First-principles data

Ge(100)-(2×1) slab with one H per dimer atom, after 2.3 HCl molecules per nm² are adsorbed, removal of one surface atom as GeH2(g), simulation cell with a 1.28 nm² cross-section parallel to the surface by RPBE//r2SCAN+rVV10 (remark: not checked against measurements; a rebuilt layer, which a real surface needn't reach; an upper bound) → removal energy (at the easiest site found, with any ligands taken from the surface) 1.80 eV
F-exchanged Si(100)-(2×1):Br (one Br per dimer atom) with 3.4 Br per nm² converted to F, removal of one surface atom as SiF2(g), simulation cell with a 1.18 nm² cross-section parallel to the surface by RPBE//r2SCAN+rVV10 (remark: not checked against measurements; an upper bound) → removal energy (at the easiest site found, with any ligands taken from the surface) 3.98 eV